When an O atom (neighbours Ga at 1.95 Å (which has 5 O), In at 2.13 Å (6 O), In at 2.16 Å (6 O), In at 2.22 Å (6 O)) in amorphous In-Ga oxide (In:Ga = 2:1) (defect-free, quenched sample 7, 1 eV broadening, energy scale calibrated to ZnO's measured peak) is calculated with r²SCAN with half a core hole (remark: such values missed their lab check; a learned potential made the glass), the leading-edge position of the O K-edge XAS at σ_abs = 0.25 Mb is 531.74 eV, the spectral centroid Ec of the oxygen K-edge absorption in the range 528 to 548 eV is 538.91 eV, the O K-edge XANES peak energy (peak 1 of 3) is 534.8 eV, the hν at the 2nd of 3 O K-edge absorption maxima is 538.1 eV and the O K-edge photoabsorption peak location (no. 3 of 3) is 541.5 eV. When an O atom (of a hydroxyl; neighbours Ga at 1.89 Å (which has 4 O), Ga at 1.92 Å (4 O); H at 0.982 Å; 0.98 Å from the defect) at interstitial H (charge +1; as a hydroxyl; nearest metals Ga at 2.4 Å, Ga at 2.5 Å, Ga at 2.6 Å, Zn at 2.9 Å and Zn at 3.1 Å) in amorphous GaZnO_x (Ga/Zn = 1/1) (convolved with a 1 eV broadening function, energies calibrated on the observed peak of ZnO) is calculated with r²SCAN with half a core hole (remark: such values missed their lab check; a learned potential made the glass; includes a lasting rearrangement of the glass), the leading-edge position of the O K-edge XAS at σ_abs = 0.25 Mb is 534.73 eV, the spectral centroid Ec of the oxygen K-edge absorption in the range 528 to 548 eV is 540.64 eV and the O K-edge XAS peak position (only peak) is 539.1 eV. We ran r²SCAN with a full core hole on an O atom (neighbours Ga at 1.83 Å (which has 4 O), Zn at 1.97 Å (4 O), In at 2.20 Å (6 O)) in a-In–Ga–Zn–O with cation ratio In:Ga:Zn = 1:3:2 (quenched sample no. 8, free of defects, convolved with a 1 eV broadening function, energies calibrated on the observed peak of ZnO) (remark: such values missed their lab check; a learned potential made the glass) and found that its leading-edge position of the O K-edge XAS at σ_abs = 0.25 Mb is 531.46 eV, its spectral centroid Ec of the oxygen K-edge absorption in the range 528 to 548 eV is 538.51 eV, its O K-edge XANES peak energy (peak 1 of 3) is 533.1 eV, its hν at the 2nd of 3 O K-edge absorption maxima is 536.1 eV and its O K-edge photoabsorption peak location (no. 3 of 3) is 543.0 eV. When an O atom (neighbours Ga at 1.81 Å (which has 4 O), Zn at 1.95 Å (4 O), In at 2.04 Å (5 O)) in amorphous In-Ga-Zn oxide (In:Ga:Zn = 2:1:1) (defect-free, quenched sample 5, 1 eV broadening, energy scale calibrated to ZnO's measured peak) is calculated with r²SCAN with a full core hole (remark: such values missed their lab check; a learned potential made the glass), the leading-edge position of the O K-edge XAS at σ_abs = 0.25 Mb is 531.66 eV, the spectral centroid Ec of the oxygen K-edge absorption in the range 528 to 548 eV is 538.79 eV, the O K-edge XANES peak energy (peak 1 of 4) is 534.3 eV, the hν at the 2nd of 4 O K-edge absorption maxima is 536.1 eV, the O K-edge photoabsorption peak location (no. 3 of 4) is 539.1 eV and the energy of the 4th of 4 peaks in the oxygen K-edge X-ray absorption spectrum is 542.6 eV. We ran LAK with a full core hole on r²SCAN geometries on an O atom (neighbours In at 2.07 Å (which has 6 O), In at 2.07 Å (5 O), In at 2.11 Å (6 O)) in amorphous InZnO_x (In/Zn = 5/1) (quenched sample no. 1, free of defects, convolved with a 1 eV broadening function, energies calibrated on the observed peak of ZnO) (remark: such values missed their lab check; a learned potential made the glass) and found that its leading-edge position of the O K-edge XAS at σ_abs = 0.25 Mb is 530.94 eV, its spectral centroid Ec of the oxygen K-edge absorption in the range 528 to 548 eV is 538.48 eV, its O K-edge XANES peak energy (peak 1 of 3) is 532.5 eV, its hν at the 2nd of 3 O K-edge absorption maxima is 538.5 eV and its O K-edge photoabsorption peak location (no. 3 of 3) is 542.8 eV. We ran r²SCAN with a full core hole on the O atom (of those within 4 Å) whose 1s level changes most at an O vacancy (charge 0) in a-In–Ga–Zn–O with cation ratio In:Ga:Zn = 2:1:3 (remark: such values missed their lab check; a learned potential made the glass; some sites may ionize in a larger cell; some sites include a lasting rearrangement of the glass) and found that its mean O K-edge absorption onset over 27 sites (cross-section threshold 0.25 Mb, 1 eV broadening, calibrated to the measured ZnO peak) is 531.61 eV, its minimum O K-edge absorption onset over 27 sites (cross-section threshold 0.25 Mb, 1 eV broadening, calibrated to the measured ZnO peak) is 530.68 eV, its maximum O K-edge absorption onset over 27 sites (cross-section threshold 0.25 Mb, 1 eV broadening, calibrated to the measured ZnO peak) is 532.30 eV, its 1σ scatter of the O K-edge XAS onset over 27 sites is 0.39 eV, its mean E_onset at the O K edge (3 sites bonded to 2 In + 1 Ga, threshold 0.25 Mb, broadening 1 eV, calibrated to expt. ZnO peak) is 531.77 eV and its mean E_onset at the O K edge (4 sites bonded to 2 In + 2 Zn, threshold 0.25 Mb, broadening 1 eV, calibrated to expt. ZnO peak) is 531.24 eV. We ran r²SCAN with a full core hole on a random O atom in amorphous InZnO_x (In/Zn = 1/2) (no defects) (remark: such values missed their lab check; a learned potential made the glass) and found that its mean O K-edge absorption onset over 56 sites (cross-section threshold 0.25 Mb, 1 eV broadening, calibrated to the measured ZnO peak) is 531.75 eV, its minimum O K-edge absorption onset over 56 sites (cross-section threshold 0.25 Mb, 1 eV broadening, calibrated to the measured ZnO peak) is 531.05 eV, its maximum O K-edge absorption onset over 56 sites (cross-section threshold 0.25 Mb, 1 eV broadening, calibrated to the measured ZnO peak) is 532.58 eV, its 1σ scatter of the O K-edge XAS onset over 56 sites is 0.30 eV, its mean E_onset at the O K edge (4 sites bonded to 2 In + 1 Zn, threshold 0.25 Mb, broadening 1 eV, calibrated to expt. ZnO peak) is 531.35 eV and its mean E_onset at the O K edge (17 sites bonded to 2 In + 2 Zn, threshold 0.25 Mb, broadening 1 eV, calibrated to expt. ZnO peak) is 531.67 eV. When an O atom (neighbours Ga at 1.79 Å (which has 4 O), Ga at 1.87 Å (4 O), Ga at 2.08 Å (5 O)) in amorphous In-Ga oxide (In:Ga = 1:2) (defect-free, quenched sample 4, 1 eV broadening, energy scale calibrated to ZnO's measured peak) is calculated with LAK with a full core hole on r²SCAN geometries (remark: such values missed their lab check; a learned potential made the glass), the leading-edge position of the O K-edge XAS at σ_abs = 0.25 Mb is 532.57 eV, the spectral centroid Ec of the oxygen K-edge absorption in the range 528 to 548 eV is 539.11 eV, the O K-edge XANES peak energy (peak 1 of 4) is 536.1 eV, the hν at the 2nd of 4 O K-edge absorption maxima is 539.5 eV, the O K-edge photoabsorption peak location (no. 3 of 4) is 544.3 eV and the energy of the 4th of 4 peaks in the oxygen K-edge X-ray absorption spectrum is 547.2 eV. We ran r²SCAN with a full core hole on the mean spectrum of 8 random O atoms in amorphous In-Ga-Zn oxide (In:Ga:Zn = 1:1:4) (defect-free, quenched sample 5, 1 eV broadening, energy scale calibrated to ZnO's measured peak) (remark: such values missed their lab check; a learned potential made the glass) and found that its leading-edge position of the O K-edge XAS at σ_abs = 0.25 Mb is 531.97 eV, its spectral centroid Ec of the oxygen K-edge absorption in the range 528 to 548 eV is 538.57 eV and its O K-edge XAS peak position (only peak) is 534.3 eV. We ran r²SCAN with a full core hole on an O atom (neighbours Zn at 1.86 Å (which has 3 O), Zn at 1.89 Å (4 O), In at 2.05 Å (5 O)) in amorphous InGaZnO4 of low density (5.24 g/cm³) (defect-free, quenched sample 8, 1 eV broadening, energy scale calibrated to ZnO's measured peak) (remark: such values missed their lab check; a learned potential made the glass) and found that its leading-edge position of the O K-edge XAS at σ_abs = 0.25 Mb is 531.73 eV, its spectral centroid Ec of the oxygen K-edge absorption in the range 528 to 548 eV is 538.43 eV, its O K-edge XANES peak energy (peak 1 of 5) is 533.1 eV, its hν at the 2nd of 5 O K-edge absorption maxima is 534.9 eV, its O K-edge photoabsorption peak location (no. 3 of 5) is 537.4 eV and its energy of the 4th of 5 peaks in the oxygen K-edge X-ray absorption spectrum is 540.0 eV. When an O atom (of a hydroxyl; neighbours Zn at 2.07 Å (which has 4 O), Zn at 2.07 Å (4 O), Zn at 2.07 Å (4 O); H at 0.987 Å; 0.99 Å from the defect) at interstitial H (charge +1; as a hydroxyl; nearest metals Zn at 2.3 Å, Zn at 2.3 Å, Zn at 2.6 Å, Zn at 2.9 Å and In at 3.0 Å) in amorphous InZnO_x (In/Zn = 1/1) (convolved with a 1 eV broadening function, energies calibrated on the observed peak of ZnO) is calculated with r²SCAN with half a core hole (remark: such values missed their lab check; a learned potential made the glass), the leading-edge position of the O K-edge XAS at σ_abs = 0.25 Mb is 533.74 eV, the spectral centroid Ec of the oxygen K-edge absorption in the range 528 to 548 eV is 540.09 eV, the O K-edge XANES peak energy (peak 1 of 2) is 539.1 eV and the hν at the 2nd of 2 O K-edge absorption maxima is 543.5 eV. When an O atom (neighbours Ga at 1.85 Å (which has 4 O), Ga at 1.88 Å (5 O), Zn at 2.02 Å (4 O)) in amorphous GaZnO_x (Ga/Zn = 5/1) (quenched sample no. 1, free of defects, convolved with a 1 eV broadening function, energies calibrated on the observed peak of ZnO) is calculated with r²SCAN with half a core hole (remark: such values missed their lab check; a learned potential made the glass), the leading-edge position of the O K-edge XAS at σ_abs = 0.25 Mb is 532.70 eV, the spectral centroid Ec of the oxygen K-edge absorption in the range 528 to 548 eV is 539.09 eV, the O K-edge XANES peak energy (peak 1 of 3) is 534.7 eV, the hν at the 2nd of 3 O K-edge absorption maxima is 537.3 eV and the O K-edge photoabsorption peak location (no. 3 of 3) is 541.6 eV. We ran r²SCAN with half a core hole on an O atom (neighbours Ga at 1.93 Å (which has 4 O), In at 2.23 Å (5 O), In at 2.24 Å (6 O), In at 2.31 Å (5 O)) in a-In–Ga–Zn–O with cation ratio In:Ga:Zn = 3:1:2 (quenched sample no. 5, free of defects, convolved with a 1 eV broadening function, energies calibrated on the observed peak of ZnO) (remark: such values missed their lab check; a learned potential made the glass) and found that its leading-edge position of the O K-edge XAS at σ_abs = 0.25 Mb is 531.91 eV, its spectral centroid Ec of the oxygen K-edge absorption in the range 528 to 548 eV is 538.41 eV, its O K-edge XANES peak energy (peak 1 of 3) is 533.6 eV, its hν at the 2nd of 3 O K-edge absorption maxima is 535.2 eV and its O K-edge photoabsorption peak location (no. 3 of 3) is 538.6 eV. We ran LAK with a full core hole on r²SCAN geometries on an O atom (neighbours Ga at 1.83 Å (which has 4 O), Ga at 1.88 Å (4 O), In at 2.12 Å (5 O)) in a-In–Ga–Zn–O with cation ratio In:Ga:Zn = 2:3:1 (quenched sample no. 7, free of defects, convolved with a 1 eV broadening function, energies calibrated on the observed peak of ZnO) (remark: such values missed their lab check; a learned potential made the glass) and found that its leading-edge position of the O K-edge XAS at σ_abs = 0.25 Mb is 532.70 eV, its spectral centroid Ec of the oxygen K-edge absorption in the range 528 to 548 eV is 538.59 eV, its O K-edge XANES peak energy (peak 1 of 2) is 534.3 eV and its hν at the 2nd of 2 O K-edge absorption maxima is 537.1 eV. When an O atom (neighbours Ga at 1.98 Å (which has 5 O), Ga at 2.03 Å (5 O), In at 2.22 Å (6 O), In at 2.24 Å (6 O)) in amorphous InGaO_x (In/Ga = 3/1) (quenched sample no. 7, free of defects, convolved with a 1 eV broadening function, energies calibrated on the observed peak of ZnO) is calculated with r²SCAN with a full core hole (remark: such values missed their lab check; a learned potential made the glass), the leading-edge position of the O K-edge XAS at σ_abs = 0.25 Mb is 532.01 eV, the spectral centroid Ec of the oxygen K-edge absorption in the range 528 to 548 eV is 538.59 eV, the O K-edge XANES peak energy (peak 1 of 3) is 534.0 eV, the hν at the 2nd of 3 O K-edge absorption maxima is 536.4 eV and the O K-edge photoabsorption peak location (no. 3 of 3) is 539.7 eV. We ran r²SCAN with half a core hole on an O atom (of a hydroxyl; neighbours Ga at 1.85 Å (which has 4 O), Ga at 1.93 Å (5 O); H at 1.021 Å; 1.02 Å from the defect) at interstitial H (charge +1; as a hydroxyl; nearest metals Ga at 2.3 Å, Ga at 2.3 Å, Ga at 2.5 Å, Ga at 2.5 Å and Ga at 3.1 Å) in amorphous Ga₂O₃ (a-Ga₂O₃) (convolved with a 1 eV broadening function, energies calibrated on the observed peak of ZnO) (remark: such values missed their lab check; a learned potential made the glass) and found that its leading-edge position of the O K-edge XAS at σ_abs = 0.25 Mb is 533.74 eV, its spectral centroid Ec of the oxygen K-edge absorption in the range 528 to 548 eV is 540.90 eV, its O K-edge XANES peak energy (peak 1 of 3) is 535.0 eV, its hν at the 2nd of 3 O K-edge absorption maxima is 538.8 eV and its O K-edge photoabsorption peak location (no. 3 of 3) is 541.9 eV. We ran r²SCAN with a full core hole on an O atom (neighbours Ga at 1.95 Å (which has 5 O), Zn at 2.09 Å (5 O), In at 2.11 Å (5 O), In at 2.15 Å (6 O)) in a-In–Ga–Zn–O with cation ratio In:Ga:Zn = 2:2:1 (quenched sample no. 6, free of defects, convolved with a 1 eV broadening function, energies calibrated on the observed peak of ZnO) (remark: such values missed their lab check; a learned potential made the glass) and found that its leading-edge position of the O K-edge XAS at σ_abs = 0.25 Mb is 532.26 eV, its spectral centroid Ec of the oxygen K-edge absorption in the range 528 to 548 eV is 538.62 eV, its O K-edge XANES peak energy (peak 1 of 2) is 535.6 eV and its hν at the 2nd of 2 O K-edge absorption maxima is 539.7 eV. We ran r²SCAN with half a core hole on an O atom (neighbours In at 2.11 Å (which has 5 O), In at 2.18 Å (5 O), In at 2.19 Å (5 O), In at 2.25 Å (6 O)) in a-In–Ga–Zn–O with cation ratio In:Ga:Zn = 10:1:1 (quenched sample no. 7, free of defects, convolved with a 1 eV broadening function, energies calibrated on the observed peak of ZnO) (remark: such values missed their lab check; a learned potential made the glass) and found that its leading-edge position of the O K-edge XAS at σ_abs = 0.25 Mb is 531.22 eV, its spectral centroid Ec of the oxygen K-edge absorption in the range 528 to 548 eV is 538.67 eV, its O K-edge XANES peak energy (peak 1 of 2) is 533.1 eV and its hν at the 2nd of 2 O K-edge absorption maxima is 539.7 eV. We ran r²SCAN with half a core hole on an O atom (neighbours Zn at 1.99 Å (which has 4 O), Zn at 2.02 Å (4 O), Zn at 2.05 Å (4 O), Zn at 2.20 Å (4 O)) in amorphous InZnO_x (In/Zn = 1/5) (quenched sample no. 5, free of defects, convolved with a 1 eV broadening function, energies calibrated on the observed peak of ZnO) (remark: such values missed their lab check; a learned potential made the glass) and found that its leading-edge position of the O K-edge XAS at σ_abs = 0.25 Mb is 531.53 eV, its spectral centroid Ec of the oxygen K-edge absorption in the range 528 to 548 eV is 538.33 eV, its O K-edge XANES peak energy (peak 1 of 3) is 535.0 eV, its hν at the 2nd of 3 O K-edge absorption maxima is 537.7 eV and its O K-edge photoabsorption peak location (no. 3 of 3) is 543.7 eV. We ran r²SCAN with half a core hole on an O atom (neighbours Ga at 1.83 Å (which has 4 O), Ga at 1.85 Å (4 O), Zn at 2.14 Å (4 O); 3.19 Å from the defect) at an O vacancy (charge 0; the missing O was bonded to 1 In and 2 Zn; nearest metals Zn at 1.9 Å, Zn at 2.0 Å, Ga at 2.7 Å, In at 2.7 Å and Zn at 3.5 Å) in amorphous In-Ga-Zn oxide (In:Ga:Zn = 1:1:2) (1 eV broadening, energy scale calibrated to ZnO's measured peak) (remark: such values missed their lab check; a learned potential made the glass) and found that its leading-edge position of the O K-edge XAS at σ_abs = 0.25 Mb is 532.36 eV, its spectral centroid Ec of the oxygen K-edge absorption in the range 528 to 548 eV is 538.90 eV, its O K-edge XANES peak energy (peak 1 of 4) is 534.8 eV, its hν at the 2nd of 4 O K-edge absorption maxima is 536.3 eV, its O K-edge photoabsorption peak location (no. 3 of 4) is 539.3 eV and its energy of the 4th of 4 peaks in the oxygen K-edge X-ray absorption spectrum is 542.8 eV. We ran r²SCAN with a full core hole on an O atom (neighbours Ga at 1.91 Å (which has 5 O), In at 2.08 Å (5 O), In at 2.13 Å (5 O)) in amorphous InGaO_x (In/Ga = 1/1) (quenched sample no. 5, free of defects, convolved with a 1 eV broadening function, energies calibrated on the observed peak of ZnO) (remark: such values missed their lab check; a learned potential made the glass) and found that its leading-edge position of the O K-edge XAS at σ_abs = 0.25 Mb is 531.53 eV, its spectral centroid Ec of the oxygen K-edge absorption in the range 528 to 548 eV is 538.58 eV, its O K-edge XANES peak energy (peak 1 of 3) is 533.3 eV, its hν at the 2nd of 3 O K-edge absorption maxima is 535.8 eV and its O K-edge photoabsorption peak location (no. 3 of 3) is 540.9 eV. When an O atom (neighbours Zn at 2.05 Å (which has 4 O), In at 2.14 Å (5 O), In at 2.23 Å (6 O), In at 2.25 Å (5 O)) in amorphous InZnO_x (In/Zn = 2/1) (quenched sample no. 2, free of defects, convolved with a 1 eV broadening function, energies calibrated on the observed peak of ZnO) is calculated with r²SCAN with a full core hole (remark: such values missed their lab check; a learned potential made the glass), the leading-edge position of the O K-edge XAS at σ_abs = 0.25 Mb is 531.76 eV, the spectral centroid Ec of the oxygen K-edge absorption in the range 528 to 548 eV is 537.93 eV, the O K-edge XANES peak energy (peak 1 of 2) is 533.9 eV and the hν at the 2nd of 2 O K-edge absorption maxima is 541.9 eV. When an O atom (neighbours Ga at 1.83 Å (which has 5 O), In at 2.07 Å (5 O), In at 2.13 Å (6 O)) in a-In–Ga–Zn–O with cation ratio In:Ga:Zn = 3:2:1 (quenched sample no. 7, free of defects, convolved with a 1 eV broadening function, energies calibrated on the observed peak of ZnO) is calculated with LAK with a full core hole on r²SCAN geometries (remark: such values missed their lab check; a learned potential made the glass), the leading-edge position of the O K-edge XAS at σ_abs = 0.25 Mb is 531.59 eV, the spectral centroid Ec of the oxygen K-edge absorption in the range 528 to 548 eV is 538.59 eV, the O K-edge XANES peak energy (peak 1 of 3) is 534.3 eV, the hν at the 2nd of 3 O K-edge absorption maxima is 537.8 eV and the O K-edge photoabsorption peak location (no. 3 of 3) is 544.5 eV. We ran r²SCAN with half a core hole on an O atom (neighbours Zn at 1.97 Å (which has 4 O), In at 2.04 Å (6 O), In at 2.09 Å (5 O)) in a-In–Ga–Zn–O with cation ratio In:Ga:Zn = 2:1:2 (quenched sample no. 6, free of defects, convolved with a 1 eV broadening function, energies calibrated on the observed peak of ZnO) (remark: such values missed their lab check; a learned potential made the glass) and found that its leading-edge position of the O K-edge XAS at σ_abs = 0.25 Mb is 531.60 eV, its spectral centroid Ec of the oxygen K-edge absorption in the range 528 to 548 eV is 538.46 eV, its O K-edge XANES peak energy (peak 1 of 2) is 535.3 eV and its hν at the 2nd of 2 O K-edge absorption maxima is 538.9 eV.